Compound  Symmetry  Method  Calculated electronic band gap [eV]
BeCdO2 (beryllium cadmium oxide)  No. 122  DD-PBE0  3.23
In2GaSe3 (indium gallium selenide)  No. 12  HSE06+D3(BJ)  1.52